Q: What does PBEsol+DMFT give for VS (Cm, monoclinic)?
A: The largest lasting moment of a d shell in the paramagnet is 0.292 μB, the largest instantaneous moment of a d shell is 1.913 μB and the mass enhancement of the quasiparticles is 1.398.

Task: estimate the PBEsol+DMFT result for ZrMoW₂N₂ (Amm2, orthorhombic).
Answer: largest lasting moment of a d shell in the paramagnet 0.099 μB, largest instantaneous moment of a d shell 1.754 μB and mass enhancement of the quasiparticles 1.035

Q: What does PBEsol+DMFT give for PtRhCuAl (P4₂/mmc, tetragonal)?
A: The largest lasting moment of a d shell in the paramagnet is 0.069 μB, the largest instantaneous moment of a d shell is 1.120 μB and the mass enhancement of the quasiparticles is 1.074.

Q: What does PBEsol+DMFT give for CoAl₃ (Cmcm, orthorhombic)?
A: The largest lasting moment of a d shell in the paramagnet is 0.123 μB, the largest instantaneous moment of a d shell is 1.348 μB and the mass enhancement of the quasiparticles is 1.218.